Calculated properties

a-InGaZnO4 (cooling rate 270 K/ps), O atom (bonded to 1 In and 2 Ga; to 1 In, 2 Ga and 1 Zn without the defect; 2.37 Å from the defect) at interstitial H (charge -1; as a hydroxyl; nearest metals Ga at 2.3 Å, Ga at 2.3 Å, Zn at 2.4 Å, Zn at 2.5 Å and In at 3.2 Å) by r²SCAN (remark: not checked against measurements; a learned potential made the glass; metals trap two of the electrons, and in HSE06 such forms are almost never as stable as charge +1; includes a lasting rearrangement of the glass; without the cell's charged background, about 0.2 eV higher per unit of positive charge; with the core hole its sign may differ) → O 1s binding energy shift without final-state effects, relative to the O average in the defect-free film -0.40 eV, O 1s binding energy shift without final-state effects, relative to the same atom in the absence of the defect -0.05 eV
an N vacancy near the interface of SiO2 on GaN(1-100), 6.2 Å into the GaN from interface 2, at a site bonded to 4 Ga by HSE (remark: one site in one model; this method missed its lab check) → ET,vert(+1→0) − EV(GaN) 3.71 eV, E_relax after vertical transition (+1 → 0) 0.69 eV, ET,vert(0→+1) − EV(GaN) 2.21 eV, E_relax after vertical transition (0 → +1) 0.81 eV, 1D configuration coordinate offset ΔQ, charge states +1/0 3.5 amu^½ Å
the aqueous equilibrium [MoOF(OH)3]⁻ + H2O ⇌ [MoOF(OH)4]²⁻ + H⁺ by ωB97M-V/SMD//B3LYP-D4 with no outer waters and a literature proton hydration energy (remark: this method missed its lab check; the method's mean absolute error on like measurements is 4.1 log units) → acid ionization constant (pK_a) at 25 °C 17.2, ΔG°_rxn(25 °C) 97.9 kJ mol⁻¹
PhEt adsorbed on Mo(110), PhEt: ethylbenzene by RPBE//rev-vdW-DF2 (remark: the same calculation in rev-vdW-DF2 missed its lab check) → adsorption energy ΔE_ads (exothermic negative) -0.80 eV, formation energy with CH4(g) and H2(g) as reference states 7.68 eV
layered hexagonal (held flat) GaN with In on 33.3% of the cation sites, clamped to the wurtzite phase's (0001) plane at -2% biaxial strain, one quasi-random Ga32In16N48 cell by r2SCAN+rVV10 (remark: not checked against measurements) → energy above the wurtzite film 610.6 meV per formula unit
hydroxylated monoclinic ZrO2(-111) with 4.5 bridging OH nm⁻², reaction O-H* + HfCl4 → O-HfCl3* + HCl at a full inhibitor layer of butanal (bound by butanal + H* → C4H9O*; 3.0 per nm²), surface cell area 1.33 nm² by HSE06-D3(BJ)//r2SCAN+rVV10 (remark: not checked against measurements; a lower path may exist; from a constrained structure, not a true saddle; the top may be a constrained point on the way into the layer) → ETS − E(separated reactants) -0.28 eV, increase in TS energy caused by the inhibitor, relative to the uninhibited surface, each at its best site 2.52 eV
bare cobalt(0001), reaction Ru(EtCp)2 → Ru(EtCp)* + EtCp* (Ru(EtCp)2 = bis(ethylcyclopentadienyl)ruthenium) at a full inhibitor layer of 3-hexyne (bound by hexyne → C6H9* + ½ H2; 3.4 per nm²), less one molecule per cell,, 10 Pa gas pressure, 1.47 nm² cell by transition-state theory on rev-vdW-DF2//r2SCAN+rVV10 (remark: not checked against measurements; from a constrained structure, not a true saddle; with estimated vibrations) → log10 of the first-order rate constant for reaction of the adsorbed species, in s⁻¹, at 250 °C -13.7
bare bixbyite Y2O3(111) surface, reaction Y* + TiCl4(g) → [1 Ti in Y's place, with 1 Cl adsorbed]* + YCl3(g) at a top Y atom (originally bonded to 5 O), 1.94 nm² supercell by HSE06-D3(BJ)//r2SCAN+rVV10 (remark: not checked against measurements) → conversion energy ΔE_conv -1.69 eV
a regular Hf-O bond near the interface of amorphous HfO2 on amorphous In3GaZn2O8, 0.8 Å into the amorphous HfO2 from interface 1, total charge 0, reaction: Hf-O + H2 → Hf-H + H-O by r²SCAN (remark: one path at one site in one model; only H's modes are counted, with one too many at the saddle; not checked against measurements) → ΔZPE of the forward barrier for H -0.063 eV, change in forward barrier height due to zero-point energy, deuterated -0.044 eV, ΔZPE of the reverse barrier with hydrogen -0.116 eV, ZPVE correction to the reverse reaction barrier with D -0.082 eV, zero-point energy correction to the reaction energy, with hydrogen 0.054 eV, ZPE correction to the reaction energy (D) 0.038 eV
the reaction cyclo[C(CH2CH3)(SiI3)CHCHCHCH]* → cyclo[C(CH2CH3)(SiI2)CHCHCHCH]* + I* on Si-terminated CoSi2(111) by r2SCAN+rVV10//rev-vdW-DF2 (remark: not checked against measurements) → surface reaction energy ΔE, each adsorbate in its own cell -1.90 eV
interstitial H defect in the near-interface region of a HfO2/SiO2/Si0.75Ge0.25(001) stack with the Si0.75Ge0.25 strained to match Si, 0.6 Å into the amorphous SiO2 from interface 4, the lower (001) face of Si0.75Ge0.25 against SiO2, bonded to 2 Si at charge +1, bonded to 1 Si at charge -1 by HISS (remark: one site in one model; shallow levels aren't counted; a lower state of another sort isn't counted; its depth differs with its charge) → thermodynamically stable charge state for EF at the Si0.75Ge0.25 valence band maximum 1 e, stable charge state for the Fermi level at the Si0.75Ge0.25 conduction band minimum -1 e
isolated system of one neutral sodium atom and one neutral molybdenum atom, lowest electronic state found, head-on collision, vs. center-of-mass energy by scalar-relativistic PBE0 (remark: not checked against measurements) → classical turning point at 1000 eV 0.4888 Å, classical turning point at 3000 eV 0.3198 Å
α-Al2O3, magnesium at the aluminum position, charge 0, spin 1/2, about C1 symmetry, nucleus: O with 3 Al at 1.84 to 1.91 Å and 1 Mg at 2.10 Å, 2.68 Å from the atom with the most spin by r2SCAN on HSE06 geometries (remark: in a test radical the isotropic part was over 25% off the all-electron value) → isotropic ¹⁷O HFCC -3.96 MHz, ¹⁷O anisotropic hfi parameter (A∥ − a)/2 -5.82 MHz
aqueous-phase scission of the germanium–oxygen bond in GeF3-OGe(OH)3 (a molecular model for GeO2) by HCl, with 3 extra water molecules treated explicitly, 1 mol L⁻¹ preassembled etchant, via an associative pathway by LC-ωPBE-D3(BJ)/SMD//B3LYP-D4 (remark: this method missed its lab check) → free energy ΔG of the fourth reaction intermediate referenced to infinitely separated reactants (adduct, 25 °C) -24.9 kJ mol⁻¹, G(TS5, Ge–O cleavage) − G(separated reactants) at 25 °C -13.2 kJ mol⁻¹, product-complex free energy at 25 °C, referenced to the free reactants -26.4 kJ mol⁻¹
bare copper(111), inhibitor layer of trimethylamine (bound by NMe3 → C3H8N* + ½ H2), surface cell area 1.48 nm² by RPBE//r2SCAN+rVV10 (remark: r2SCAN+rVV10 missed its lab check on layers' densities and losses; the full layer is unfavourable at 200 °C and 100 Pa; this layer may not form) → reaction energy per molecule for raising the grafting density from 2 to 2.7 nm⁻² 1.77 eV, reaction energy per molecule for raising the grafting density from 2.7 to 3.4 nm⁻² 2.55 eV
amorphous carbon-doped silicon oxide (SiCOH) with a methyl/Si molar ratio of one third (represented by Si30C10O55H30), one Xe atom, site of lowest insertion energy in one supercell, nearest atom of the unperturbed glass 2.55 Å from its center, tightest contact Xe–H 3.04 Å by PBE0-D3(BJ) on r2SCAN+rVV10 geometries (remark: not checked against measurements; the glass is a bond-switching model) → solution energy (relative to the free gas, negative if bound) -0.28 eV